Computed values

[HISS+SOC] Cu2 Rh1 Sc3, (10-10) thin film, thickness ≈ 8 Å, indexed as {211} in the underlying cubic cell, Au substituted for the outermost Cu: calculated energy gap = 0.0 eV
[HSE06] Al3 Ga2 In2 N7 [#8]: calculated largest energy gap near the Fermi level = 2.563 eV, calculated E_gap (HOMO-LUMO) = 2.563 eV
[HSE06] Ba1 Br4 Mg2 S4 Sr3 [#38]: average distance d_avg from Sr to the 14 nearest atoms = 3.534 angstrom
[rev-vdW-DF2] Cd1 Cu2 Se3 Si1 Te1 [#8] (remark: doubtful: it includes the strain energy of another functional's geometry): formation energy = -0.3 eV per atom
[PBEsol] Au2 In4 Mg3 [#12]: formation energy = -0.3 eV per atom
[rev-vdW-DF2] rock-salt hafnium mononitride: DOS within ~0.4 eV of EF = 0.287 states/eV per atom
[r2SCAN] (100)-oriented thallium gallium diselenide surface [#140], film 4.0 angstroms in thickness: nearest-neighbor distance averaged over all atoms = 2.639 angstrom, height difference between the highest and lowest nuclei in the film = 2.459 angstrom, smallest interatomic separation = 2.442 angstrom
[HSE12s] Cu5 Pd1 Ti1 Y1 [#25]: DOS within ~0.4 eV of EF = 0.462 states/eV per atom, mixing energy relative to YTiPd6 and YTiCu6 in the Pmm2 structure = -36.46 meV per atom